Formula  Space group  Case  Functional  Remark  Formation energy [eV]
monoclinic Se₂SnTe₂Ti  P2/m  neutral interstitial Sn (Snᵢ), 24-atom supercell, referenced to the pure elements  OFR2  doubtful: it includes the strain energy of another functional's geometry  0.03
Nb14WRh  Cmmm  neutral W-on-Nb antisite (site 4 of 6), 32-atom cell, from the pure elements  hybrid DFT (HSE06)  doubtful: it includes the strain energy of another functional's geometry  0.31
triclinic HfNi₂Si₈Ti  P1  neutral vacant Si site (VSi) (site 7 of 8), 36-atom supercell, referenced to the pure elements  hybrid DFT (HSE06)  doubtful: it includes the strain energy of another functional's geometry  1.42
hexagonal N₃NbTiW  P6̄  neutral vacant Nb site (VNb), 36-atom supercell, referenced to the pure elements  hybrid DFT (HSE06)  doubtful: it includes the strain energy of another functional's geometry  4.44
rhombohedral Ga₃In₃Se₈  R3̄m  neutral Ga on the Se site (GaSe) (next to 2 Ga and 2 In), 28-atom supercell, referenced to the pure elements  hybrid DFT (HSE06)  doubtful: it includes the strain energy of another functional's geometry  0.87
tetragonal CaLa₉Y₂  P4/mmm  neutral interstitial Y (Yᵢ), 24-atom supercell, referenced to the pure elements  WC  doubtful: it includes the strain energy of another functional's geometry  1.53
tetragonal Hg₂S₄Si  I4̄  neutral S on the Hg site (SHg) (site 2 of 2), 35-atom supercell, referenced to the pure elements  DFT (r2SCAN)  doubtful: it includes the strain energy of another functional's geometry  1.97
tetragonal Ag₁₄InSn  P4/mmm  neutral vacant Ag site (VAg) (site 5 of 5), 32-atom supercell, referenced to the pure elements  r2SCAN+rVV10  -  0.75
tetragonal Ga₂LaNiRh  P4/nmm  neutral vacant Ga site (VGa) (5-fold site), 30-atom supercell, referenced to the pure elements  PET-OMat-S (machine-learned potential)  -  2.35
Ca2Ni2Zn  Immm  neutral Ca-on-Zn antisite, 40-atom cell, from the pure elements  DFT (r2SCAN)  -  1.59
monoclinic Ag₅BiTe₆  C2/m  neutral Ag on the Te site (AgTe) (site 2 of 2), 36-atom supercell, referenced to the pure elements  PET-OMat-S (machine-learned potential)  -  0.71
trigonal TaGe₂ (tantalum digermanide)  P3₂12  neutral vacant Ta site (VTa), 27-atom cell, Ge-rich growth conditions  DFT (r2SCAN)  -  1.76